With ωB97M(2)//PBE0-D3(BJ), we obtain for the gas-phase reaction Ba(OAc)2 → Ba(OAc) + OAc (remark: not checked against measurements) a bond dissociation enthalpy at 298 K of 516.1 kJ/mol.
With r²SCAN-D4/SMD//B3LYP-D4 with no outer waters, we obtain for the aqueous conversion of [As(H2PO4)(OH)2] (trigonal pyramidal, singlet, ligand bound by 1 phosphoryl O, protonated at phosphoryl O ×2) to [As(H2PO4)(OH)2(H2O)] (seesaw, singlet, ligand bound by 1 phosphoryl O, protonated at phosphoryl O ×2) (balanced by liquid water; ligand, in any protonation state: phosphate) (remark: not checked against measurements) a standard Gibbs energy change at 25 °C of 13.4 kJ/mol.
Calculations on the Σ25 (430)[001] symmetric tilt grain boundary in fluorite CoSi2 with r²SCAN + Landauer transport (remark: this method missed its lab check on pure metals' clean boundaries; a lower structure may exist; may depend on the cell's size; its magnetic state is unsure) yield a specific resistance of 1.40 fΩ m², a mean electron reflection probability of 52.9 % and a Landauer conductance per area of 0.3765 ×10¹⁵ S/m².
With r²SCAN-D4//ωB97X-D3(BJ), we obtain for the gas-phase reaction e + CoI(CO)3 → Co(CO)3 + I⁺ + 2e (remark: not checked against measurements; includes a large, rough spin-orbit shift; a ground state's spin is unsure) a thermochemical threshold energy at 0 K of 12.67 eV.
Calculations on an S atom (in C2H7HfO2S; bonded to H and Hf; accepting an H bond from O) of the adsorbed product of the step O-Hf(OMe)3* + H2S → O-Hf(OMe)2(SH)* + MeOH (earlier: Hf(OMe)4 monomer binds at O-H and loses OMe as MeOH) on α-cristobalite SiO2(101) surface with 4.9 single silanol groups per nm² (coverage 0.61 × 10¹⁴ cm⁻²) with r²SCAN on r²SCAN+rVV10 geometries (remark: the product may have lower forms) yield a Bader charge of S (ground state) of -0.59 e, a Bader charge of S (with the core hole, counting its charge) of -0.30 e and an adsorbate's gain of Bader electrons with the core hole (which overstates the charge transfer) of 0.14.
With HSE, we obtain for the point defect V_O in cubic yttrium oxide (minimum-energy configuration at every charge state) (remark: the supercell may bias an open shell's anisotropy; not checked against measurements) a lowest principal value of the elastic dipole (positive if it expands the crystal) (charge +1, Fermi level at the valence band top) of -0.1 eV, a middle principal value of the elastic dipole (positive if it expands the crystal) (charge +1, Fermi level at the valence band top) of 1.0 eV and a highest principal value of the elastic dipole (positive if it expands the crystal) (charge +1, Fermi level at the valence band top) of 1.8 eV.
Calculations on an O vacancy near the interface of amorphous Al2O3 on amorphous SiO2 (1.7 Å into the amorphous SiO2 from interface 1, at a site bonded to 2 Si) with r²SCAN (remark: one site in one model; a metastable level in HSE06; the same calculation in HSE06 missed its lab check) yield a transition level above valence band of amorphous Al2O3 (+1/0) of 1.50 eV.
With rev-vdW-DF2//r²SCAN+rVV10, we obtain for the reaction 1/2 S2(g) → S(surface) on Ru(0001) surface carrying 7.9 adsorbed sulfur atoms per nm², with no termination before adsorption (surface unit cell of 0.76 nm²) (remark: r2SCAN+rVV10 missed its lab check) a mean reaction energy (from zero up to this coverage) of -3.01 eV and a mean reaction energy (from 5.3 per nm² up to this coverage) of -2.40 eV.